Computed values

When Cu2ZnSnS4 (I-4) is measured, the density is 4.61 g/cm³ (tetragonal). Within r²SCAN, Cu2ZnSnS4 [I-4] is found to have a mass density of 4.60 g/cm3, an energy relative to competing phases of 2 meV atom⁻¹ and an E$_{coh}$ of 3.62 eV per atom.
W4Mn3Fe5 [P-6m2] was studied in r²SCAN, where its mass density equals 12.82 g/cm3, its energy relative to competing phases equals 140 meV atom⁻¹, its E$_{coh}$ equals 5.27 eV per atom and its D(E$_{F}$) equals 0.72 per eV per atom.
Within r²SCAN, Ca4Tl3Sn [P4/mmm] is found to have a mass density of 6.46 g/cm3, an energy relative to competing phases of 22 meV atom⁻¹, an E$_{coh}$ of 2.79 eV per atom and a D(E$_{F}$) of 0.45 per eV per atom.
Ti4Ga2N [P4/mmm] was studied in r²SCAN, where its mass density equals 5.76 g/cm3, its energy relative to competing phases equals 121 meV atom⁻¹, its E$_{coh}$ equals 5.04 eV per atom and its D(E$_{F}$) equals 0.53 per eV per atom.
Be$_{2}$SiC$_{2}$ [P4$_{2}$/nmc] was studied in r2SCAN+rVV10, where its mass density equals 2.85 g/cm3, its energy relative to competing phases equals 187 meV atom⁻¹ and its E$_{coh}$ equals 5.72 eV per atom.
AuCu3-type MgPd$_{3}$ was studied in r²SCAN, where its mass density equals 9.39 g/cm3, its energy relative to competing phases equals 8 meV atom⁻¹, its E$_{coh}$ equals 3.97 eV per atom and its D(E$_{F}$) equals 0.91 per eV per atom.
Sr$_{3}$Al$_{2}$O$_{6}$ [I4/mmm] was studied in r²SCAN, where its mass density equals 4.83 g/cm3, its energy relative to competing phases equals 43 meV atom⁻¹ and its E$_{coh}$ equals 5.86 eV per atom.
Within r²SCAN, Pt$_{10}$In$_{3}$Sn$_{3}$ [R3m] is found to have a mass density of 14.26 g/cm3, an energy relative to competing phases of 129 meV atom⁻¹, an E$_{coh}$ of 5.02 eV per atom and a D(E$_{F}$) of 0.61 per eV per atom.
Zr$_{6}$Ge$_{2}$B [P-62m] was studied in GGA-PBEsol, where its mass density equals 7.02 g/cm3, its energy relative to competing phases equals 48 meV atom⁻¹ and its D(E$_{F}$) equals 0.90 per eV per atom.
Within r2SCAN+rVV10, ordered Hg$_{0.5}$Cd$_{0.5}$S [I-42d] is found to have a mass density of 6.19 g/cm3, an energy relative to competing phases of 26 meV atom⁻¹ and an E$_{coh}$ of 2.54 eV per atom.
Within r²SCAN, Zr$_{3}$BeB$_{5}$ [Amm2] is found to have a mass density of 5.79 g/cm3, an energy relative to competing phases of 14 meV atom⁻¹, an E$_{coh}$ of 6.69 eV per atom and a D(E$_{F}$) of 0.19 per eV per atom.
Ti3In [I4/mmm] (no spin) was studied in r²SCAN, where its mass density equals 5.96 g/cm3, its E$_{coh}$ equals 4.29 eV per atom and its D(E$_{F}$) equals 0.73 per eV per atom.
Within r2SCAN+rVV10, Ti$_{3}$N$_{2}$ [Immm] is found to have a mass density of 5.06 g/cm3, an energy relative to competing phases of 5 meV atom⁻¹, an E$_{coh}$ of 6.60 eV per atom and a D(E$_{F}$) of 0.46 per eV per atom.
When Pd4P (amorphous) is measured, the density is 10.22 g/cm³. Pd$_{4}$P [Cmmm] was studied in r²SCAN, where its mass density equals 10.09 g/cm3, its energy relative to competing phases equals -1 meV atom⁻¹, its E$_{coh}$ equals 4.38 eV per atom and its D(E$_{F}$) equals 0.39 per eV per atom.
Within r2SCAN+rVV10, Cr3N2 [R-3c] is found to have a mass density of 6.36 g/cm3, an energy relative to competing phases of 233 meV atom⁻¹, an E$_{coh}$ of 4.68 eV per atom and a D(E$_{F}$) of 0.53 per eV per atom.
Mn$_{7}$Ni$_{8}$Be [Pm-3m] was studied in r²SCAN, where its mass density equals 7.46 g/cm3, its energy relative to competing phases equals 40 meV atom⁻¹, its E$_{coh}$ equals 4.25 eV per atom and its D(E$_{F}$) equals 0.44 per eV per atom.
Sc$_{2}$Ti$_{2}$V$_{3}$Mo$_{5}$B$_{8}$C$_{4}$ [Amm2] was studied in GGA-PBEsol, where its mass density equals 6.44 g/cm3, its energy relative to competing phases equals 16 meV atom⁻¹ and its D(E$_{F}$) equals 0.46 per eV per atom.
Within r²SCAN, Ti$_{2}$Ta$_{5}$V$_{2}$Ge$_{3}$C$_{6}$ [P6$_{3}$/mmc] is found to have a mass density of 10.33 g/cm3, an E$_{coh}$ of 7.04 eV per atom and a D(E$_{F}$) of 0.40 per eV per atom.
HfMoB$_{2}$ [Amm2] was studied in r²SCAN, where its mass density equals 10.78 g/cm3, its energy relative to competing phases equals 42 meV atom⁻¹, its E$_{coh}$ equals 6.86 eV per atom and its D(E$_{F}$) equals 0.12 per eV per atom.
ScTi14Re5OsB18 [Pm] was studied in r²SCAN, where its mass density equals 8.13 g/cm3, its energy relative to competing phases equals 39 meV atom⁻¹, its E$_{coh}$ equals 6.73 eV per atom and its D(E$_{F}$) equals 0.28 per eV per atom.
Experiment gives BaCN2 (orthorhombic, Pn21a or Pnma) a density of 3.11 g/cm³ (single crystal, X-ray density, X-ray diffraction). Within r²SCAN, BaCN2 [R-3c] is found to have a mass density of 3.67 g/cm3, an energy relative to competing phases of 52 meV atom⁻¹ and an E$_{coh}$ of 5.69 eV per atom.
LaNiC2 [Amm2] was studied in r²SCAN, where its mass density equals 6.61 g/cm3, its energy relative to competing phases equals -33 meV atom⁻¹, its E$_{coh}$ equals 6.30 eV per atom and its D(E$_{F}$) equals 0.51 per eV per atom.
Ca4Ge3Si [Pm] was studied in r²SCAN, where its mass density equals 3.46 g/cm3, its energy relative to competing phases equals 18 meV atom⁻¹, its E$_{coh}$ equals 3.78 eV per atom and its D(E$_{F}$) equals 0.33 per eV per atom.
Within r2SCAN+rVV10, Cd5OS4 [P-4m2] is found to have a mass density of 5.14 g/cm3, an energy relative to competing phases of 37 meV atom⁻¹ and an E$_{coh}$ of 3.03 eV per atom.
Within r2SCAN+rVV10, NaSc₆Bi₃ [P4mm] is found to have a mass density of 6.28 g/cm3, an E$_{coh}$ of 3.88 eV per atom and a D(E$_{F}$) of 0.69 per eV per atom.
Within r²SCAN, Cd$_{2}$SnGeN$_{4}$ [I-4] is found to have a mass density of 6.86 g/cm3, an energy relative to competing phases of 75 meV atom⁻¹ and an E$_{coh}$ of 3.54 eV per atom.
RuZn [Pm-3m] was studied in r²SCAN, where its mass density equals 10.23 g/cm3, its E$_{coh}$ equals 3.78 eV per atom and its D(E$_{F}$) equals 0.678 per eV per atom.
VW2Co [P4/mmm] was studied in GGA-PBEsol, where its mass density equals 14.57 g/cm3, its energy relative to competing phases equals 222 meV atom⁻¹ and its D(E$_{F}$) equals 0.71 per eV per atom.
Within r²SCAN, TiTaC [P-3m1] is found to have a mass density of 9.87 g/cm3, an energy relative to competing phases of 26 meV atom⁻¹, an E$_{coh}$ of 7.46 eV per atom and a D(E$_{F}$) of 0.52 per eV per atom.
Nd$_{3}$Pt$_{2}$Al$_{7}$ [R-3m] was studied in r²SCAN, where its mass density equals 7.08 g/cm3 and its D(E$_{F}$) equals 0.441 per eV per atom.
YO [R-3m] was studied in r²SCAN, where its mass density equals 4.82 g/cm3, its energy relative to competing phases equals 88 meV atom⁻¹, its E$_{coh}$ equals 6.62 eV per atom and its D(E$_{F}$) equals 0.18 per eV per atom.
Ti$_{8}$Ga$_{4}$N [P4/mbm] was studied in r²SCAN, where its mass density equals 5.73 g/cm3, its E$_{coh}$ equals 4.82 eV per atom and its D(E$_{F}$) equals 0.576 per eV per atom.